- Ni2TlS2 (I4/mmm): DFT-PBEsol (remark: doubtful: it includes the strain energy of another functional's geometry) formation energy from the elements -0.35 eV/atom
- AlB3N3P (Imm2), P = 1.5 GPa: GFN1-xTB (tight binding) volume 10.7 Å³/atom
- Mg4Zn3O7 (R-3m), R-3m chemical order, 29% hetero-pairs: vdW-DF2 calculated bandgap energy 2.54 eV
- Bi2Te2Se, ultrathin sheet: PBE+D4 E_vac − E_CBM 4.24 eV
- CoZn (P6/mmm), in the ferromagnetic phase: WC total magnetic moment per atom 0.64 Bohr magnetons per atom
- beta-silicon nitride, initial structure: P63: SevenNet-l3i5 (machine-learned potential) bulk modulus 228 GPa; vs observed: bulk modulus = 236 GPa (β)
- Ba3ZrSn2O9 (P4/mmm): DFT-PBEsol bulk modulus 155 GPa
- CuSn3O4 (Pmm2): PBE+D3 formation energy from the elements -0.98 eV/atom
- TaNbS8 (P422): DFT-PBEsol bulk modulus 74 GPa
- Sn4Ge9Si3 (P3m1): MACE-MPA-0 (machine-learned potential) formation energy from the elements 0.07 eV/atom
- rock salt silver chloride (Fm-3m), (111) biaxial strain, ε = +2.4%: DFT (r2SCAN) lowest ω_opt(Γ) (< 0 if imaginary) 108.2 cm^-1
- Sc2PtLi (Fm-3m), lattice fixed to that of Sc2PtGa: DFT-PBE density of states within about 0.2 eV of the Fermi energy 0.792 states/eV per atom, average electron speed at the Fermi level 2.279 10⁵ m/s